clean Ru(0001), surface Ru atom (bonded to 9 Ru, and to N of the adsorbate; 0.1 Å above the adsorbate-free surface's top heavy atom; one of 3 alike) beside intact adsorbed NO, adsorption density 0.99 nm⁻² by PBEsol ΔSCF on r2SCAN+rVV10 geometries → binding energy Eb of the ruthenium 3d5/2 level with respect to the Fermi energy after calibration to one experimental line 279.74 eV, Ru 3d5/2 core-level shift with respect to the substrate line -0.25 eV
bare RuAl(110) surface, surface Ru atom (bonded to 6 Al and 4 Ru, and to O of the adsorbate; level with the adsorbate-free surface's top heavy atom) beside intact adsorbed EtCOOH, adsorption density 1.00 nm⁻² by RPBE ΔSCF on r2SCAN+rVV10 geometries (remark: its lab check passed, but had no case like this; its calibration, in a metal, may not carry over) → binding energy Eb of the ruthenium 3d5/2 level with respect to the Fermi energy after calibration to one experimental line 278.70 eV